How well do first-principles methods describe TmAgTe2 (P3m1)?

### Density
| source | value | notes |
|---|---|---|
| r2SCAN+rVV10 | 7.19 g/cm³ | calculated |
| DFT (r2SCAN) | 7.08 g/cm³ | calculated |
| experiment | 7.93 g/cm³ | trigonal, CuScS2 type, X-ray |